1. a-SiO2 with a surface OH coverage of 4.1 per nm², reaction O-[C4H12NSi]* + Ta(NMe2)5 → O-Ta(NMe2)4* + [C4H12NSi]NMe2 (Ta(NMe2)5 = pentakis(dimethylamido)tantalum) at a full inhibitor layer of bis(dimethylamino)dimethylsilane (bound by SiMe2(NMe2)2 + H* → SiC4H12N* + C2H7N; 2.1 per nm²), surface cell area 1.45 nm²: optB88-vdW//r2SCAN+rVV10 (remark: not checked against measurements; one patch of a glass that a learned potential made; the slab has a lower form) E(adsorbed products) − E(separated reactants) 0.89 eV, ΔE, separated reactants → separated products 0.19 eV
2. clean (10-10)-oriented GaN surface, reaction Zn (adatom) + Ga (top layer) → Zn (top layer) + Ga (adatom) (an adatom's exchange into the top layer), 1.32 nm² supercell: rev-vdW-DF2//r2SCAN+rVV10 (remark: not checked against measurements) net energy change on reaction, ΔE -0.17 eV
3. clean Si(001)-(2×1) under +1.5% biaxial strain, reaction As (second layer) + Si (top layer) → As (top layer) + Si (second layer) (direct exchange between the top two layers; the two bonded atoms swap places directly, with no adatom or vacancy to help), 2.44 nm² supercell: rev-vdW-DF2//r2SCAN+rVV10 (remark: not checked against measurements; a bare dimer is flat rather than buckled in some state; on this stretched face a flat dimer may be lower) net energy change on reaction, ΔE -0.66 eV
4. the reaction Al(CH3)3* + MoF6* → Al(CH3)3F* + MoF5* on Mo(110): optB88-vdW//rev-vdW-DF2 (remark: this method puts whole depositions too far uphill; an adsorbed state has a lower form, perhaps behind a barrier) reaction energy relative to isolated adsorbed species, without coadsorbate interactions -1.71 eV
5. the reaction Ti(CH3CH(CH3)O)(NH)* → Ti(CH3CH(CH3)O)N* + H* on N/Ti-terminated TiN(100): r2SCAN+rVV10//rev-vdW-DF2 (remark: this method puts whole depositions too far uphill) reaction energy relative to isolated adsorbed species, without coadsorbate interactions 0.86 eV
6. the reaction RhCp(CO)2* → Rh(cyclo[CCHCHCHCH])(CO)2* + H* on Rh(111) precovered with 5.7 CO per nm², 1.57 nm² cell: r2SCAN+rVV10//rev-vdW-DF2 (remark: this method puts whole depositions too far uphill; the slab's lower magnetic state isn't used) reaction energy relative to isolated adsorbed species, without coadsorbate interactions -0.76 eV
7. H-covered AlN(0001), reaction GaCH3(g) + H* → GaH(CH3)* (insertion in a surface bond) at a surface Al atom, H on three top atoms in four, 1.00 nm² cell: ωB97M-V//r2SCAN+rVV10 (remark: not checked against measurements; other bonds change too) energy of reaction, from isolated reactants to product -2.60 eV
8. reaction SiI* + H* → HI* + Si* on Si-terminated hexagonal MoSi2(10-11): optB88-vdW//rev-vdW-DF2 (remark: not checked against measurements) reaction energy relative to isolated adsorbed species, without coadsorbate interactions 1.33 eV
9. WF6* + Si* → WF5* + SiF* step on the (110) surface of W: optB88-vdW//rev-vdW-DF2 (remark: this method puts whole depositions too far uphill; an adsorbed state has a lower form, perhaps behind a barrier) reaction energy relative to isolated adsorbed species, without coadsorbate interactions -2.15 eV
10. decomposition of *RuH2(PF3)4 to *RuH2(PF3)3 and *PF3 on CO-modified Ru(0001) (CO coverage 5.7 nm⁻²), supercell area of 1.59 nm²: optB88-vdW//rev-vdW-DF2 (remark: this method puts whole depositions too far uphill; it may split as it lands) reaction energy relative to isolated adsorbed species, without coadsorbate interactions -1.69 eV
11. reaction Mo((CH3)3CN)N* → Mo((CH3)3CN)* + N* on Mo/N-terminated β-Mo2N(001): RPBE//rev-vdW-DF2 (remark: this method puts whole depositions too far uphill; the program warned about an electronic state) reaction energy relative to isolated adsorbed species, without coadsorbate interactions 0.50 eV
12. CNH* → NH* + C* on Al/Ir-terminated IrAl(110): r2SCAN+rVV10//rev-vdW-DF2 (remark: not checked against measurements) reaction energy relative to isolated adsorbed species, without coadsorbate interactions 0.78 eV
13. amorphous Si3N4 with 4.3 × 10¹⁴ F/cm² and 4.3 × 10¹⁴ NH/cm², reaction RuO4 → RuO3* + O* (with further changes of bonds, opening one of the surface's Si-N bonds), surface cell area 1.16 nm²: ωB97M-V//r2SCAN+rVV10 (remark: not checked against measurements; its edge-sharing tetrahedra may be unusually reactive; one patch of a glass that a learned potential made; the slab has a lower form) E(adsorbed products) − E(separated reactants) -2.62 eV
14. amorphous TiO2 with 4.1 OH per nm², reaction O-H* + MoO2(acac)2 → O-MoO2(acac)* + Hacac (MoO2(acac)2 = bis(acetylacetonato)dioxomolybdenum), 1.46 nm² cell: optB88-vdW//r2SCAN+rVV10 (remark: not checked against measurements; one patch of a glass that a learned potential made) E(adsorbed products) − E(separated reactants) -1.81 eV, ΔE, separated reactants → separated products -0.77 eV, reaction energy between isolated reactants and isolated products, surface annealed -1.33 eV, ΔE_des (gaseous product) 1.04 eV
15. a-Al2O3 with a surface OH coverage of 7.2 per nm², reaction Mo(CO)6 → Mo(CO)5* + CO at a full inhibitor layer of ethanol (bound by EtOH + OH* → C2H5O* + H2O; 5.4 per nm²), less one molecule per cell,, surface cell area 1.11 nm²: ωB97M-V//r2SCAN+rVV10 (remark: not checked against measurements; one patch of a glass that a learned potential made; the separated products may be too high; the slab has a lower form) ΔE, separated reactants → separated products 2.02 eV
16. the reaction Ta(N(CH3)2)2* → Ta(CH3NCH2)(N(CH3)2)* + H* on N-terminated ε-TaN(10-11): rev-vdW-DF2 (remark: this method puts whole depositions too far uphill) reaction energy relative to isolated adsorbed species, without coadsorbate interactions -0.95 eV
17. amorphous Al2SiO5 network, reaction Si-O + NH3 → Si-NH2 + H-O of one molecule with one Si-O bond, for one 1.57 Å Si–O bond chosen for a low-energy transition state, attacked Si bonded to 4 O, leaving O bonded to 1 Si and 1 Al with a bond angle of 147°: PBE0-D3(BJ) on r2SCAN+rVV10 geometries (remark: the same calculation in r2SCAN+rVV10 missed its lab check on reaction energies; a learned potential made the glass; other bonds change too; the search is unsure in glasses with a metal; the attacked bond doesn't fully break) energy of reaction from the separated gas molecule and glass, negative when energetically favored 0.10 eV
18. (010) surface of fluorinated β-Ga2O3, 11.6 F atoms/nm², ligand transfer F* + TiCl4 → Cl* + TiFCl3, which hands Cl to a top Ga atom (originally bonded to 3 F and 2 O; already with 1 Cl in place of as many F), 1.37 nm² supercell: RPBE//r2SCAN+rVV10 (remark: not checked against measurements; the ligand ends on another atom; the surface is metastable, as it has a lower form) E_rxn, isolated reactants to isolated products -0.44 eV, energy to desorb the gaseous product -1.37 eV
19. CH3CCH2* dissociation to CH2CCH2* + H* at the (111) surface of copper: optB88-vdW//rev-vdW-DF2 (remark: not checked against measurements) reaction energy relative to isolated adsorbed species, without coadsorbate interactions 0.52 eV
20. SiHN(C(CH3)(NCH3))(CH3)* → Me-amd* + SiH* on the Co/Si-terminated CoSi(100) surface, Me-amd: N,N'-dimethylacetamidinate: RPBE//rev-vdW-DF2 (remark: not checked against measurements) reaction energy relative to isolated adsorbed species, without coadsorbate interactions -0.39 eV
21. breakup of surface-bound CH3Cl into an adsorbed CH3 fragment and one chlorine adatom on the scandium/silicon-terminated (010) face of ScSi (c the shortest axis, b the longest): rev-vdW-DF2 (remark: not checked against measurements; the program warned about an electronic state) reaction energy relative to isolated adsorbed species, without coadsorbate interactions -2.65 eV
22. SiHCl3* decomposition to SiHCl2* + Cl* on the Si termination of C49-TiSi2(021) in the a < c < b cell setting: r2SCAN+rVV10//rev-vdW-DF2 (remark: not checked against measurements) reaction energy relative to isolated adsorbed species, without coadsorbate interactions -1.36 eV
23. reaction Ru(dmbd)(CO)2* → Ru(CO)2* + dmbd* on Ru/Si-terminated CsCl-type RuSi(110), dmbd: 2,3-dimethylbutadiene: rev-vdW-DF2 (remark: this method puts whole depositions too far uphill) reaction energy relative to isolated adsorbed species, without coadsorbate interactions 0.08 eV
24. the reaction cyclo[CH(SiI2)CHCHCHCH]* → (Cp)* + SiI2* on Ni-terminated δ-Ni2Si(100) (axes b < a < c): rev-vdW-DF2 (remark: not checked against measurements; a bond is so stretched that an adsorbate may be little more than its pieces) reaction energy relative to isolated adsorbed species, without coadsorbate interactions 0.04 eV
25. amorphous HfO2 with 6.7 OH per nm², reaction [C4H9S]* + Hf(NEtMe)4 → NEtMe* + [C4H9S]Hf(NEtMe)3 (Hf(NEtMe)4 = tetrakis(ethylmethylamido)hafnium) at a full inhibitor layer of butanethiol (bound by BuSH + OH* → C4H9S* + H2O; 3.3 per nm²), less one molecule per cell,, 1.19 nm² cell: ωB97M-V//r2SCAN+rVV10 (remark: not checked against measurements; one patch of a glass that a learned potential made; the separated products may be too high) ΔE, separated reactants → separated products 1.47 eV
26. elementary step SiCl2CH3* + * → SiClCH3* + Cl* on CoSi2(111) with Si termination: r2SCAN+rVV10//rev-vdW-DF2 (remark: not checked against measurements) reaction energy relative to isolated adsorbed species, without coadsorbate interactions -0.16 eV
27. Si(100)-(2×1):H with one H per dimer atom, etch step (*Si)2(*SiH)SiH + HCl(g) → (*Si)2SiHCl + *SiH2 (HCl breaking the Si-Si dimer bond; doped with As; As in place of a subsurface Si, two bonds from the site), cell area 1.18 nm²: rev-vdW-DF2//r2SCAN+rVV10 (remark: not checked against measurements; a state is metallic, and so sensitive to the k-mesh; for very heavy doping, and the dopant's effect is uncertain by about 0.1 eV) ΔE_rxn from isolated reactants to product -0.79 eV
28. cleavage of chlorine from surface-bound WOCl4, with WOCl3 and Cl both staying adsorbed, on tetragonal WSi2(112) terminated by silicon: rev-vdW-DF2 (remark: this method puts whole depositions too far uphill; the surface itself rearranges) reaction energy relative to isolated adsorbed species, without coadsorbate interactions -1.20 eV
29. BPSG dielectric containing three boron and two phosphorus atoms per 14 silicon atoms (represented by Si28B6P4O75), reaction P-O + H2 → P-H + H-O of one molecule with one P-O bond, for one 1.58 Å P–O bond chosen for a low-energy transition state, attacked P bonded to 4 O, leaving O bonded to 1 P and 1 Si with a bond angle of 122°: rev-vdW-DF2 on r2SCAN+rVV10 geometries (remark: the same calculation in r2SCAN+rVV10 missed its lab check on reaction energies; the glass is a bond-switching model; includes a settling of the glass itself) energy of reaction from the separated gas molecule and glass, negative when energetically favored 0.09 eV
30. CHCHCHCHCHC* dissociation to CHCHCCHCHC* + H* at the (0001) surface of cobalt: rev-vdW-DF2 (remark: not checked against measurements) reaction energy relative to isolated adsorbed species, without coadsorbate interactions 0.05 eV
31. elementary step AlF2I* + * → AlF2* + I* on Al3Ti(110) with Al termination: RPBE//rev-vdW-DF2 (remark: this method puts whole depositions too far uphill) reaction energy relative to isolated adsorbed species, without coadsorbate interactions 0.14 eV
32. CH3CH2I* dissociation to CH2CH2I* + H* at the (111) surface of nickel: rev-vdW-DF2 (remark: not checked against measurements) reaction energy relative to isolated adsorbed species, without coadsorbate interactions 0.75 eV